Calculated properties

iridium aluminum boride Ir$_6$Al$_2$B [Fm$\bar{3}$m, no. 225], (111) surface, d$_{slab}$ = 9.1 Å / vdW-DF-cx / workfunction: 5.15 eV
(110) nickel surface, d$_{slab}$ = 6.1 Å / DFT-r2SCAN / workfunction: 4.46 eV; vs observed: work function = 5.04 eV (fcc, single crystal, (110) face, photoemission)
sodium hexachloropalladate, neutral Na vacancy in a sheet, supercell size: 36 atoms / DFT-PBEsol (remark: doubtful) / workfunction: 7.58 eV
intermetallic TaPt$_2$, film with its surfaces parallel to the (001) planes, approximately 10 Å thick, with Ag on the outermost Pt sites / BEEF-vdW / workfunction: 5.02 eV
GdAgSi [P-62m], (10-10) surface, 12.1 Å film / HSEsol (remark: doubtful: the k-mesh, or the interpolation on it, may be too coarse) / workfunction: 2.80 eV
nickel indium nitride Ni$_6$In$_2$N [Fm$\bar{3}$m, no. 225], (111) surface, d$_{slab}$ = 13.0 Å / DFT-PBEsol / workfunction: 4.87 eV
(10$\bar{1}$0) dinickel silicide surface [P$\bar{6}$2m, no. 189], d$_{slab}$ = 22.1 Å / DFT-r2SCAN / workfunction: 4.99 eV; vs observed: Ni2Si (Pnma): work function = 4.94 eV
intermetallic Ag$_5$Al, film with its surfaces parallel to the (11$\bar{2}$0) planes, approx. thickness: 9 Å, orientation: {110} (parent cubic basis), substitution: Au for outermost Ag / HISS / workfunction: 4.73 eV
niobium cobalt phosphide NbCoP [P$\bar{6}$2m, no. 189], (10$\bar{1}$0) surface, d$_{slab}$ = 10.4 Å / DFT-r2SCAN / workfunction: 3.80 eV
zirconium iridium silicide ZrIrSi [Pnma, no. 62], (100) surface, d$_{slab}$ = 9.8 Å / DFT-HSE06 / workfunction: 4.89 eV
lanthanum palladium gold germanide LaPdAuGe$_2$ [P4/nmm, no. 129], (100) surface, d$_{slab}$ = 6.6 Å / N12 / workfunction: 3.70 eV
magnesium rhodium silicide MgRh$_2$Si [Fm$\bar{3}$m, no. 225], (110) surface, d$_{slab}$ = 4.2 Å / DFT-r2SCAN / workfunction: 4.25 eV
La2Ni2Ga [Cmmm], (110) surface, 11.3 Å film / HSEsol+SOC / workfunction: 2.46 eV
(110) intermetallic Sc$_3$NiZn$_2$ surface [P4/mmm, no. 123], d$_{slab}$ = 9.1 Å / DFT-r2SCAN / workfunction: 3.76 eV
intermetallic CrPt$_5$, film with its surfaces parallel to the (010) planes, approximately 12 Å thick, with Au on the outermost Pt sites / mBEEF / workfunction: 5.10 eV
(100) intermetallic Nb$_2$Au surface [P4/nmm, no. 129], d$_{slab}$ = 10.1 Å / DFT-PBEsol / workfunction: 3.89 eV
niobium titanium carbide Nb$_2$TiC$_3$ [C2/m, no. 12], (010) surface, d$_{slab}$ = 14.0 Å / WC / workfunction: 3.83 eV
(0001) intermetallic TaCo$_3$ surface [P6$_3$/mmc, no. 194], d$_{slab}$ = 6.2 Å / DFT-r2SCAN / workfunction: 4.84 eV
zirconium lead carbide Zr$_2$PbC [P6$_3$/mmc, no. 194], (11$\bar{2}$0) surface, d$_{slab}$ = 8.4 Å / DFT-r2SCAN / workfunction: 3.49 eV
calcium germanide CaGe$_3$ [I4/mmm, no. 139], (101) surface, d$_{slab}$ = 12.6 Å / DFT (LDA) / workfunction: 4.36 eV
lanthanum ruthenium selenide La$_5$RuSe$_4$ [I4/m, no. 87], (100) surface, d$_{slab}$ = 9.5 Å / DFT-HSE06 / workfunction: 2.29 eV
(100) intermetallic Nb$_8$Ir surface [I4/mmm, no. 139], d$_{slab}$ = 4.8 Å / vdW-DF2 / workfunction: 3.42 eV
(10$\bar{1}$0) intermetallic Mn$_3$Ga surface [P6$_3$/mmc, no. 194], d$_{slab}$ = 13.2 Å / DFT-HSE06 (remark: not the ground state; doubtful) / workfunction: 4.58 eV
Ti3Nb3GeSi2, (10-10) film, about 12 Å thick (on the ordered crystal's own axes) / v2-sregTM / workfunction: 4.31 eV
MnFe2PdNi2, (110) film, about 7 Å thick, with Co for the outermost Mn / DFT-HSE06 (remark: doubtful) / workfunction: 4.29 eV
vanadium molybdenum silicide V$_3$Mo$_3$Si$_2$ [R32, no. 155], (10$\bar{1}$0) surface, d$_{slab}$ = 3.9 Å / DFT-r2SCAN / workfunction: 4.16 eV
(11$\bar{2}$0) intermetallic FePt$_3$Ni$_3$ surface [R3m, no. 160], d$_{slab}$ = 6.6 Å / DFT-r2SCAN / workfunction: 4.73 eV
(001) intermetallic NbAu$_2$ surface [Cmcm, no. 63], d$_{slab}$ = 4.8 Å / DFT-r2SCAN / workfunction: 4.66 eV
(100) intermetallic Eu$_5$Pd$_2$ surface [C2/c, no. 15], d$_{slab}$ = 8.2 Å / DFT-r2SCAN / workfunction: 2.45 eV
praseodymium bismuth oxide Pr$_2$BiO$_2$ [I4/mmm, no. 139], (100) surface, d$_{slab}$ = 5.9 Å / DFT-PBEsol / workfunction: 2.81 eV
TaW3Mo4 [Immm], (010) surface, 4.5 Å film / DFT-HSE06 / workfunction: 4.62 eV
(110) intermetallic AuZn$_4$Ga surface [P4/mmm, no. 123], d$_{slab}$ = 4.8 Å / r2SCAN+SOC (remark: doubtful) / workfunction: 4.48 eV